Simulation summary

[DFT (r2SCAN)] monoclinic NiIn4C2 (space group P2_1/m): net spin moment = 0.00 μ_B/atom
[DFT (r2SCAN)] monoclinic AgZnAlO3 (space group P2_1/m): ρ_calc = 6.00 g/cm³, ΔE vs. competing phases = 40 meV/atom, cohesion energy = 4.70 eV per atom
[DFT (r2SCAN)] monoclinic KAlBi (space group P2_1/m): formation energy from the elements = -0.32 eV per atom
[r²SCAN+rVV10] tetragonal HgBe4Se5 (space group I-4): mean atomic volume = 18.9 Å^3/atom